Simulation summary

BAlN2 [Pmn21], (010) surface, 15.1 Å film by DFT-PBEsol → ionization potential 4.69 eV
BaSiN2 [Cmce], (001) surface, 11.5 Å film by DFT-PBE → ionization potential 3.14 eV
Ga2O3, (100)-oriented film, thickness ~12 Å, Al replacing the outermost Ga atoms by DFT (LDA) → ionization potential 7.09 eV
ordered WSe1.5Te0.5 [Pmn2_1], 2D sheet, 1 layer thick by HSE06@PBE (remark: doubtful) → ionization potential 4.90 eV
LiGaTe2, (11-20)-oriented film, ≈11-Å-thick layer, indices in the ordered crystal's lattice basis by DFT-PBE → ionization potential 5.20 eV
(11-20)-oriented ordered Rb3P0.5As0.5 surface [P-6m2], 12.2 Å thick film by DFT-PBE → ionization potential 1.15 eV
(010)-oriented Ga3AsSb2 surface [Imm2], 19.3 Å thick film by PBEsol+D3(BJ) → ionization potential 4.48 eV
ordered In0.5Ga0.5N, (11-20)-oriented film, ≈8-Å-thick layer, indices in the ordered crystal's lattice basis by SCAN → ionization potential 5.63 eV